{"formula": "V_O–F pair near the monoclinic HfO2(001)/amorphous SiO2 heterointerface", "case": "0.8 Å inside the m-HfO2 layer, measured from interface 2", "xc": "DFT-HSE06", "remark": "one site in one model; shallow levels aren't counted; includes a wider rearrangement of the stack", "stable charge with the Fermi level at the VBM of monoclinic HfO2 [e]": 1, "stable charge with the Fermi level at the CBM of monoclinic HfO2 [e]": -1}